According to MS2, Cu5Mg (No. 155) has a density of 7.72 g cm⁻³ and a DOS at EF of 0.30 per eV per atom.

At the GGA-PBEsol level, InNiEr (No. 189) shows a density of 9.96 g cm⁻³, a decomposition energy (negative if stable) of 1 meV atom⁻¹ and a DOS at EF of 0.87 per eV per atom.